Calculated properties

ordered BaAl1.5In0.5O4 (P3, #143) by HSE06 hybrid DFT => calculated density 4.456 g/cc, average nearest-neighbor distance 1.924 Å, lattice constant a 5.332 Å, c 9.056 Å, average distance from the In site to its 4 nearest neighbors 2.018 Å
Pt3Fe3Cu2 (Cmmm, #65), on the lattice of Ni3Fe3Cu2 by DFT (PBEsol) => electronic density of states near the Fermi level (within about 0.2 eV) 0.995 states/eV per atom, electron spin polarization in an energy window around E_F -19.35 %, maximum local spin moment 2.557 μB
ordered Ta0.6Nb0.4C (Immm, #71), +1.5% biaxial strain in the (010) plane by HSE06 hybrid DFT => electronic density of states near the Fermi level (within about 0.2 eV) 0.291 states/eV per atom
Pt2Cu3 (I4/mmm) by DFT (PBEsol) (remark: without LO-TO splitting) => highest optical phonon frequency at Γ 248 cm⁻¹
La2MnCo3P4 (P-4m2, #115), on the lattice of La2MnIr3P4 by DFT (PBEsol) => elastic modulus C13 48.62 GPa, elastic modulus C33 158.8 GPa, elastic modulus C44 78.22 GPa, maximum local spin moment 2.992 μB, Voigt-Reuss-Hill Poisson ratio ν_VRH 0.212, longitudinal wave velocity of the polycrystalline aggregate 5.081 km s⁻¹
MoAu5 (Cmmm) by optB86b-vdW (remark: not the ground state; doubtful: it includes the strain energy of another functional's geometry) => ΔH_f 0.26 eV per atom
Mn14CrCo (P4/mmm), at 4 GPa by r2SCAN meta-GGA => electronic density of states near the Fermi level (within about 0.4 eV) 1.309 states/eV per atom
NpO2F2 (R-3m, #166), +2% uniaxial strain along [11-20] by MACE-MPA-0+D3(BJ) (machine-learned potential) (remark: without LO-TO splitting) => highest optical phonon frequency at Γ 933 cm⁻¹